When a random alloy of Sn0.5Ge0.5O2 in P42/mnm is calculated with HSE06 hybrid DFT, the theoretical bandgap is 3.02 eV.